Calculated properties

| formula | space group | system | theory | remark | result | experiment |
|---|---|---|---|---|---|---|
| NbV2O3 | P4/mmm | - | DFT (r2SCAN) | - | ρ 6.10 g cm⁻³; formation energy with respect to competing phases 71 meV per atom; cohesion energy 6.23 eV per atom; DOS at the Fermi level 0.60 per eV per atom | - |
| CoRh<sub>2</sub> | Pnma | - | DFT (r2SCAN) | - | E<sub>form</sub> 0.01 eV per atom | - |
| MnFeCo2Al4 | Imm2 | - | DFT (r2SCAN) | - | K<sub>0</sub> 141 GPa | - |
| Sm2O3 | C2/m | - | DFT (r2SCAN) | - | ρ 7.74 g cm⁻³ | density 7.43 g/cm³ (monoclinic) |
| epsilon-niobium nitride | P6<sub>3</sub>/mmc | (10-10) slab | DFT (r2SCAN) | - | E<sub>vac</sub> − E<sub>F</sub> 3.42 eV | NbN (phase not stated): work function 3.92 eV |
| CuMgCrTe<sub>3</sub> | P6<sub>3</sub>mc | - | r²SCAN+rVV10 | - | ρ 5.95 g cm⁻³; formation energy with respect to competing phases 93 meV per atom; cohesion energy 3.35 eV per atom; DOS at the Fermi level 0.18 per eV per atom | - |
| Bi<sub>2</sub>Ge<sub>2</sub>Se<sub>5</sub> | P-3m1 | - | r²SCAN+rVV10 | - | E<sub>form</sub> -0.31 eV per atom | - |
| Na<sub>2</sub>Fe<sub>2</sub>Ru<sub>2</sub>O<sub>9</sub> | P-3c1 | - | DFT (r2SCAN) | - | K<sub>0</sub> 151 GPa | - |
| Sr<sub>3</sub>LaFe<sub>4</sub>Zn<sub>4</sub>As<sub>8</sub> | P4mm | - | DFT (r2SCAN) | - | site magnetic moment (max.) 2.80 μ_B; saturation magnetization 0.00 T; absolute value of the spin polarization at E<sub>F</sub> 0.00 %; E(lowest non-FM order) − E(FM) -178 meV per magnetic atom | - |
| Ga2TaSe5 | P-1 | - | r²SCAN+rVV10 | - | calculated band gap E<sub>g</sub> 0.10 eV | - |
| Li<sub>3</sub>Y<sub>2</sub>InF<sub>12</sub> | I4<sub>1</sub>/a | - | DFT (r2SCAN) | - | rigidity modulus 33 GPa; elastic modulus (E) 88 GPa | - |
| CoBr2 | I-42d | - | r²SCAN+rVV10 | - | magnetic moment 0.00 μ_B/atom | - |
| Mo<sub>9</sub>Si | P2/m | - | DFT (r2SCAN) | - | magnetic moment 0.00 μ_B/atom | - |
| Cu7MgO8 | P-1 | - | r²SCAN+U+rVV10 | the magnetic order is undecided | site magnetic moment (max.) 0.67 μ_B; saturation magnetization 0.07 T; E(lowest non-FM order) − E(FM) -60.1 meV per magnetic atom | - |
| In<sub>13</sub>P<sub>11</sub>S<sub>3</sub> | Cc | - | hybrid DFT (HSE06) | - | calculated band gap E<sub>g</sub> 1.52 eV | - |
| ZrV2O6 | Cm | - | r²SCAN+U | - | K<sub>0</sub> 165 GPa | - |
| Na4AlNH4 | Imm2 | - | r²SCAN+rVV10 | - | mean atomic volume 13.4 Å3/atom | - |
| MnFeF<sub>6</sub> | P-3 | - | r²SCAN+U | - | K<sub>0</sub> 36 GPa | - |
| LaMoN<sub>3</sub> | Pna2<sub>1</sub> | (111) slab | DFT (r2SCAN) | - | E<sub>surf</sub> 1.25 J/m^2 | - |
| Re(NH<sub>3</sub>)<sub>2</sub>O(OH)<sub>2</sub>·2H<sub>2</sub>O | P2<sub>1</sub>/c | - | derived from the RPA on the spins' coupling (on r²SCAN+U's orbitals) | - | ΔE<sub>RPA</sub> = E(FM) − E(lowest antiparallel order) 578 meV per magnetic atom | - |
| CsCu<sub>2</sub>F<sub>6</sub> | I4<sub>1</sub>/amd | (211) slab | r²SCAN+rVV10 | perhaps lowered by a distortion | E<sub>surf</sub> 0.63 J/m^2 | - |
| Hf<sub>3</sub>Te<sub>5</sub> | R-3m | - | r²SCAN+rVV10 | - | magnetic moment 0.00 μ_B/atom | - |
| PtV2Te3 | P3m1 | - | r²SCAN+rVV10 | the magnetic order is undecided | site magnetic moment (max.) 2.19 μ_B; saturation magnetization 0.18 T; absolute value of the spin polarization at E<sub>F</sub> 64 %; E(lowest non-FM order) − E(FM) -2 meV per magnetic atom | - |
| CaBe<sub>4</sub>CN<sub>2</sub> | R-3m | - | DFT (r2SCAN) | - | ρ 2.94 g cm⁻³; formation energy with respect to competing phases 60 meV per atom; cohesion energy 5.15 eV per atom | - |